Computed values

Compound & System & Theory & Remark & Result \\
\hline
otherwise H-covered Si(001)-(2×1) with SB steps (rebonded) & reaction SiH2CH3* + H* → SiH2* + CH4(g) (elimination from an adsorbed fragment; the group's CH3 leaves with the other site's H) at two neighbouring rebonded atoms at a step's foot (Si-SiH2CH3 and Si-H), 4.73 nm² surface cell & r2SCAN+rVV10 & not checked against measurements & reaction barrier referenced to the starting point of the path 2.95 eV \\
aqueous oxidation of the Si-Si bond of SiH(SiH$_3$)$_2$-SiH$_3$ (a silicon cluster model) by H$_2$O$_2$ with H$_3$O⁺ & 3 extra explicit H2O, preassociated etchant at 1 mol/L, concerted oxidation & ωB97M-V/SMD//B3LYP-D4 & this method missed its lab check & electronic energy of the transition state relative to the separated reactants (2 Si-O bonds form, Si-Si breaks, O-O breaks and 3 H transfers) 76.9 kJ/mol \\
nitrided SiO2 on the polar faces of 4H-SiC & C atom (bonded to 1 H at 1.10 Å and 3 Si at 1.90 to 2.15 Å; 2.2 Å from the defect's centre; 0.9 Å into the amorphous SiO2 from the interface at the Si face (0001) of 4H-SiC) at an O vacancy (charge +1; spin moment 1 μB; 2.0 Å into the amorphous SiO2 from the interface at the Si face (0001) of 4H-SiC) in a stack & HSE06 & one small model of the interface; atoms move off their sites; the carrier is trapped on other atoms nearby & ground-state intrinsic atomic orbital (IAO) charge on the carbon atom -0.91 e \\
hydroxylated α-Al2O3(0001), with 15.3 bridging OH per nm² & reaction O-H* + AlBr3 → O-AlBr2* + HBr (first ligand exchange), 1.37 nm² cell & rev-vdW-DF2//r2SCAN+rVV10 & not checked against measurements & reaction energy from separated reactants to separated products, best site found -1.72 eV \\
WCl$_5$* on Si-terminated tetragonal WSi$_2$(112) with Cl* preadsorbed at 6.4 nm⁻² & surface cell area 1.24 nm² & RPBE//rev-vdW-DF2 & the same calculation in rev-vdW-DF2 missed its lab check on clean surfaces; the surface itself rearranges; the layer has a lower arrangement that the search missed; may include a further rebuilding of the surface; it binds differently on the clean surface & change in adsorption energy relative to the clean surface (positive = weaker binding) 1.78 eV \\
Ta(CH$_3$)(NH)* on the N-terminated ε-TaN(10-11) surface & - & rev-vdW-DF2 & this method missed its lab check & energy of formation from Ta(s), CH$_4$(g), NH$_3$(g) and H$_2$(g) -1.07 eV \\
initially bare α-quartz SiO2(0001), closed by siloxane bridges, after adsorbing 3.5 HCl per nm² & reaction HCl(g) → HCl(surface, split or whole), 1.44 nm² cell & rev-vdW-DF2//r2SCAN+rVV10 & not checked against measurements; a rebuilt layer, which a real surface needn't reach & average reaction energy from 2.8 per nm² to this coverage -0.86 eV \\
zinc oxide (ZnO) & Ga$_{\mathrm{Zn}}$-N$_{\mathrm{O}}$ associate, charge +1, spin 1/2, about Cs symmetry, nucleus: Zn with 3 O at 1.93 to 1.94 Å and 1 N at 2.15 Å, 2.15 Å from the atom with the most spin & HSE06 & the isotropic part lacks core polarization & ⁶⁷Zn A-tensor principal value closest to zero -8.20 MHz; ⁶⁷Zn principal hyperfine coupling constant (intermediate in magnitude) -34.0 MHz; zinc-67 hyperfine interaction along the principal axis of strongest coupling -35.8 MHz \\
scission of the Si-N bond of Si(OH)$_3$-NHSiH$_3$ (a Si3N4 model cluster) by HF$_2$⁻ in aqueous solution & associative attack at 1 molar etchant, with 4 more water molecules included explicitly & ωB97M-V/C-PCM//B3LYP-D4 & this method missed its lab check; the change with temperature is unreliable; ωB97M-V's Si-N barriers are far below those from measured etch rates & common logarithm of the transition-state theory (TST) rate per bond per second in 1 molar etchant at 80 °C 3.3 \\
(100) surface of AgCl & reaction Ag* + THF(g) → Ag(THF)* at a top Ag atom (originally bonded to 4 Cl), 1.81 nm² surface cell & rev-vdW-DF2//r2SCAN+rVV10 & not checked against measurements; the whole slab distorted, so it may not be the real surface & reaction energy of the ligand uptake step -0.55 eV \\
wet-chemical oxidation of the Ge–Ge bond in the germanium model Ge(GeH$_3$)$_3$-GeH$_3$ with aqueous H$_2$O$_2$ as the oxidant & microsolvated by 3 additional waters, 1 mol/L etchant, concerted oxidation & ωB97M-V/SMD//B3LYP-D4 & this method missed its lab check; ωB97M-V's barriers for Ge and SiGe are far above those from measured etch rates & common logarithm of the transition-state theory (TST) rate per bond per second in 1 molar etchant at 25 °C -17.7; log10 k$_{Eyring}$ (second order, per bond, k in L mol⁻¹ s⁻¹, dilute limit, 25 °C) -17.7 \\
monoclinic gallium oxide & Be$_{\mathrm{Ga}}$-Li$_{\mathrm{i}}$ associate, charge +1, spin 1/2, on the Ga site with 4 O at a mean 1.84 Å, about Cs symmetry, nucleus: Be with 3 O at 1.56 to 1.58 Å and 1 Li at 2.34 Å, part of the defect, 2.74 Å from the atom with the most spin & r2SCAN on HSE06 geometries & - & ⁹Be isotropic hyperfine interaction constant a 0.55 MHz; dipolar hyperfine coupling constant T of ⁹Be (A∥ = a$_{iso}$ + 2T) -0.34 MHz; C$_Q$(⁹Be) 1.96 MHz; net unpaired spin inside the atomic Voronoi polyhedron -0.004 electrons \\